Th(SeO3)(SeO4) (P21/c); DFT-r2SCAN; electron density-of-states effective mass 7.4 m_0; effective conduction band density of states (300 K) 5.1e+20 cm^-3; energy separation between the two lowest conduction bands 0.00 eV; hole effective mass m_p* 12 m_0; valence-band density-of-states effective mass 12 m_0; effective density of states for holes at T = 300 K 1.1e+21 cm^-3